gas-phase negative ion formation via e⁻ + PtCl4 → PtCl3 + Cl⁻ by ωB97M-V//ωB97X-D3(BJ) (remark: not checked against measurements) => thermochemical threshold energy at 0 K -1.97 eV
AlN(0001), with NH2 on three in four of the top Al atoms and NH3 on the rest, Hf(NO3)4 adsorbed, 1.00 nm² cell by transition-state theory on ωB97M-V//r²SCAN+rVV10 (remark: not checked against measurements; the adsorbed molecule has a nearly broken bond; the polar slab has an unscreened field) => Arrhenius activation energy of molecular desorption (250 °C) 0.87 eV, log10 of the rate constant of molecular desorption in s⁻¹ (150 °C) 9.4, log10 of the rate constant of molecular desorption in s⁻¹ (250 °C) 11.4, log10 of the rate constant of molecular desorption in s⁻¹ (350 °C) 12.8
hydrogen-passivated germanium (111) surface, reaction SiHSiH3(g) + H* → SiH2(SiH3)* (insertion in a surface bond) at a surface Ge atom, periodic surface cell, 1.25 nm² by ωB97M-V//r²SCAN+rVV10 (remark: not checked against measurements; a structure isn't fully relaxed) => reaction energy (from the separated reactants to the product) -2.94 eV
amorphous In-Ga oxide (In:Ga = 1:2), O vacancy (charge +1; the missing O was bonded to 1 In and 2 Ga; nearest metals Ga at 1.8 Å, Ga at 2.0 Å, In at 2.3 Å, In at 3.3 Å and Ga at 3.5 Å) by r²SCAN (remark: not checked against measurements; a learned potential made the glass; it may ionize in a larger cell; this form is never the stable one in HSE06) => standard deviation of the whole ESR pattern from In, Ga and H hyperfine splittings 104.4 mT, standard deviation of the whole ESR pattern from In, Ga and H hyperfine splittings (without the nucleus that adds most) 36.8 mT, participation ratio of the spin (as a share of a cell of about 180 atoms) 0.037
cubic GaN (gallium(III) nitride) (F-43m), calcium replacing gallium at the intrinsic stacking fault on the (111) plane, charge state -1 by PBEsol on r²SCAN geometries (remark: not checked against measurements) => segregation energy (on the site nearest the fault plane, negative if bound, from the side of the polar fault on which the guest's energy is lower) -0.053 eV
surface decomposition of SiH4* to SiH3* + H* on the Si termination of NiSi2(111) by RPBE//rev-vdW-DF2 (remark: not checked against measurements) => reaction energy (each species adsorbed separately) -0.60 eV
splitting of chemisorbed SiI2 into adsorbed SiI and an iodine adatom on Si-terminated MoSi2(112) with the tetragonal structure by RPBE//rev-vdW-DF2 (remark: a pose with a barely broken bond is lower) => activation barrier from the adsorbed reactant 0.06 eV
Si substituting for Al at the Σ5 (310)[001] symmetric tilt grain boundary in CsCl-type IrAl, substituting for Al 2.0 Å from the boundary plane, one solute atom per 0.85 nm² by r²SCAN (remark: not checked against measurements) => segregation energy from a substitutional site in bulk IrAl (negative if bound) -0.64 eV
3C-silicon carbide (F-43m), cobalt dopant on a carbon site (Co_C), q = +1, Co relaxed off-site to a vacancy–interstitial-like geometry, no electron–phonon scattering, defect density 1e20 cm⁻³ by PBEsol (partly with r²SCAN force constants) + T-matrix and Boltzmann transport (remark: the same calculation in r2SCAN missed its lab check on dopants that give free carriers; the defect's scattering is probably a little low; may not be converged in the phonon mesh; from a small supercell, whose images affect the defect strongly; rough, as a distortion around the defect is nearly unstable) => lattice thermal conductivity at 300 K (free paths limited by boundaries to 20 nm) 26.1 W/(m K), lattice thermal conductivity at 300 K (free paths limited by boundaries to 100 nm) 50.7 W/(m K), lattice thermal conductivity at 300 K (free paths limited by boundaries to 1000 nm) 77.3 W/(m K)
Mo(110), with half a layer of O in threefold hollows (2×1), surface O atom (bonded to 2 Mo, and to B of the adsorbate; 0.6 Å above the adsorbate-free surface's top heavy atom) beside reacted BCl3 (split into BCl2 (on Mo and O) and Cl (on Mo)), coverage 0.89 per nm² by r²SCAN ΔSCF on r²SCAN+rVV10 geometries (remark: its lab check passed, but had no case like this; other products may be lower) => core-level O 1s binding energy (from the Fermi level, calibrated to one measured line) 531.63 eV
gaseous PH2(tBu)⁺, doublet, cation of: (tert-butyl)phosphine by ωB97X-D3(BJ) => zero-point energy 3.802 eV
cubic Cu (copper) (Fm-3m), Si_Cu-C_i pair, 108-site supercell, pair separation 3.29 Å, 3 common host neighbors, C coordinated by 6 Cu by r²SCAN => change in the relaxation volume on pairing 0.1 Å³, largest displacement of a host atom 0.15 Å, Bader charge of Si 0.11 e, shortest Si-Cu distance 2.47 Å, displacement of Si off the lattice site 0.10 Å, Bader charge of C -0.94 e